Computed values

According to r2SCAN+rVV10, PS4SrTl [Pnma] has a vibrational free energy at 50 K of 38 meV per atom, a vibrational free energy at 100 K of 32 meV per atom, a vibrational free energy at 200 K of 10 meV per atom, a vibrational free energy at 298 K of -22 meV per atom, a vibrational free energy at 600 K of -160 meV per atom and a vibrational free energy at 1000 K of -402 meV per atom.
At the r2SCAN+U and HSE06 level, CoCr4MgO8 [I-4m2] shows a largest longitudinal piezoelectric stress constant of 0.15 C m⁻², a maximum longitudinal piezoelectric coefficient d_33* of 0.8 pC/N, a maximum shear piezoelectric coefficient d of 1.5 pC/N, an absolute value of the hydrostatic piezoelectric modulus d_h of 0.0 pC/N, a maximum longitudinal piezoelectric voltage coefficient of 9.7 mV m/N and a maximum k_t² of 0.1 %.
According to r2SCAN + SOC, p-type carriers in K2P2Si [Ibam] has a highest power factor normalised by the relaxation time at 300 K of 11 ×10¹⁰ W/(m K² s), a highest power factor normalised by the relaxation time at 600 K of 22 ×10¹⁰ W/(m K² s) and a highest power factor normalised by the relaxation time at 900 K of 29 ×10¹⁰ W/(m K² s).
According to PBEsol + SOC, HfVSi [P4/nmm] has an ω_p of 3.6 eV, a root-mean-square Fermi velocity of 0.43 ×10⁶ m/s, an electron–phonon coupling-weighted log-average phonon energy ħω_log of 23 meV, a coupling-weighted RMS phonon energy of 30 meV, a product λ⟨ω²⟩ of electron-phonon coupling strength and mean-square phonon energy of 190 meV² and a phonon energy at which the cumulative electron-phonon coupling λ(ω) reaches half its total of 27 meV.
According to r2SCAN, Cu2O2Se2Sr2Zn [I4/mmm] has an average on-site force constant of Sr of 101 N/m, an average on-site force constant of Cu of 34 N/m, an average on-site force constant of Zn of 146 N/m, an average on-site force constant of O of 126 N/m and an average on-site force constant of Se of 102 N/m.
At the r2SCAN level, NASICON-type silver titanium phosphate shows an average phonon frequency of the Ag atoms of 61 cm^-1, an average phonon frequency of the Ti atoms of 322 cm^-1, an average phonon frequency of the P atoms of 641 cm^-1 and an average phonon frequency of the O atoms of 498 cm^-1.
According to r2SCAN+U, FeMgO4Rh [P4122] (T = 300 K) has a phonon thermal conductivity in the a direction inside one 100 nm grain of 9.5 W m⁻¹ K⁻¹, a lattice thermal conductivity along the b axis within a single 100 nm grain of 9.5 W m⁻¹ K⁻¹ and an intragrain lattice thermal conductivity along c for a grain size of 100 nm of 10 W m⁻¹ K⁻¹.
At the r2SCAN level, spinel zirconium(IV) nitride (T = 300 K) shows a lattice thermal conductivity κ_L of 9.1 W m⁻¹ K⁻¹, a κ_L (isotopically pure) of 9.2 W m⁻¹ K⁻¹, a phonon thermal conductivity for a grain size of 100 nm of 5.2 W m⁻¹ K⁻¹, a phonon thermal diffusivity D_ph of 3.9 mm²/s, a constant-volume heat capacity of 2.33 MJ/(m³ K) and a heat-capacity-weighted relative anharmonic linewidth (% of phonon frequency) of 3.1.
According to r2SCAN, GeTi3 [I-4] has a percentage change in lattice constant a for a volume change of 1% of 0.33 and a Δc/c (%) per 1% ΔV/V of 0.35.
At the r2SCAN level, BPd2 [Pnnm] (T = 600 K) shows a median mean free path Λ of thermal energy carriers of 4.1 nm, a median velocity of the phonons responsible for heat conduction of 2.1 km s⁻¹ and a median phonon lifetime (heat-carrying modes) of 2.1 ps.
At the r2SCAN level, GeInIrO6 [P-31c] (T = 300 K) shows a lattice thermal conductivity κ_L of 13 W m⁻¹ K⁻¹, a κ_L (isotopically pure) of 13 W m⁻¹ K⁻¹, a phonon thermal conductivity for a grain size of 100 nm of 7.1 W m⁻¹ K⁻¹, a phonon thermal diffusivity D_ph of 4.6 mm²/s, a constant-volume heat capacity of 2.74 MJ/(m³ K) and a heat-capacity-weighted relative anharmonic linewidth (% of phonon frequency) of 1.2.
At the r2SCAN + SOC level, p-type carriers in AlNaP2S6 [Fdd2] shows a S at carrier concentration 1e+18 cm⁻³ and T = 300 K of 736 μV/K, a S at carrier concentration 1e+19 cm⁻³ and T = 300 K of 538 μV/K, a S at carrier concentration 1e+20 cm⁻³ and T = 300 K of 340 μV/K and a S at carrier concentration 1e+21 cm⁻³ and T = 300 K of 145 μV/K.